Task: estimate the B2GP-PLYP-D3(BJ)//ωB97X-D3(BJ) result for the gas-phase dissociative ionization e⁻ + BMe2I → BMeI⁺ + CH3 + 2 e⁻ (remark: not checked against measurements).
Answer: 0 K thermochemical threshold energy 10.80 eV

Task: estimate the PBE0-D3(BJ)//ωB97X-D3(BJ) result for gas-phase AlCl⁺ production via e⁻ + AlCl(NCO) → AlCl⁺ + NCO + 2e⁻ (remark: not checked against measurements).
Answer: 0 K thermochemical threshold energy 12.38 eV

Task: estimate the CCSD(T)//ωB97X-D3(BJ) result for the gas-phase ion-pair formation e⁻ + NbF2Cl → NbFCl⁺ + F⁻ + e⁻ (remark: not checked against measurements).
Answer: 0 K thermochemical threshold energy 10.69 eV

Q: What does ωB97M-V//ωB97X-D3(BJ) give for the reaction Ru(CO)3(N2)(g) + e⁻ → Ru(CO)2(N2)⁻(g) + CO(g) (remark: not checked against measurements)?
A: The 0 K thermochemical threshold energy is 0.29 eV.

Task: estimate the ωB97M-V//ωB97X-D3(BJ) result for the gas-phase dissociative electron attachment e⁻ + Ta(NEt2)3 → Ta(NEt2)2 + NEt2⁻ (remark: not checked against measurements).
Answer: 0 K thermochemical threshold energy 2.96 eV

Task: estimate the r2SCAN-D4//ωB97X-D3(BJ) result for the gas-phase ion-pair formation e⁻ + C2F5CH=CH2 → CH2CHCF2⁺ + CF3⁻ + e⁻ (parent molecule: 3,3,4,4,4-pentafluoro-1-butene) (remark: not checked against measurements).
Answer: 0 K thermochemical threshold energy 9.42 eV

Q: What does ωB97M-V//ωB97X-D3(BJ) give for gas-phase Ge(SiH3)3⁺ production via e⁻ + Ge(SiH3)4 → Ge(SiH3)3⁺ + SiH3 + 2e⁻ (remark: not checked against measurements)?
A: The 0 K thermochemical threshold energy is 10.01 eV.

Q: What does B2GP-PLYP-D3(BJ)//ωB97X-D3(BJ) give for the appearance of Br⁺ from gaseous CBrI3 under electron impact (co-products: CI3 + 2 e⁻) (remark: this method's mean absolute error is over its lab check's limit)?
A: The 0 K thermochemical threshold energy is 13.87 eV.

Task: estimate the B2GP-PLYP-D3(BJ)//ωB97X-D3(BJ) result for the gas-phase DEA reaction SF5Br + e⁻ → SF5⁻ + Br (remark: not checked against measurements).
Answer: 0 K thermochemical threshold energy -2.27 eV

Q: What does CCSD(T)//ωB97X-D3(BJ) give for electron-impact dissociative attachment of CF3CHO gas forming CF2CHO and F⁻ (parent molecule: trifluoroacetaldehyde) (remark: not checked against measurements)?
A: The 0 K thermochemical threshold energy is 1.58 eV.

Q: What does PBE0-D3(BJ)//ωB97X-D3(BJ) give for the neutral H loss channel in DEA to gaseous C2H5Cl leaving CH2ClCH2⁻ as a loosely bound complex (parent molecule: chloroethane) (remark: not checked against measurements)?
A: The 0 K thermochemical threshold energy is 1.45 eV.

Q: What does B2GP-PLYP-D3(BJ)//ωB97X-D3(BJ) give for the gas-phase dissociative electron attachment e⁻ + HfOF2 → HfOF⁻ + F (remark: not checked against measurements)?
A: The 0 K thermochemical threshold energy is 4.46 eV.